Calculated properties

- HfTiO4 in P-421m: DD-RSH-CAM calculated band gap E<sub>g</sub> 5.09 eV; vs experiment: HfTiO4 (orthorhombic, Pbcn): optical gap = 3.42 eV (film, as deposited, indirect allowed transition, XPS Hf:Ti 0.48:0.52, optical absorption)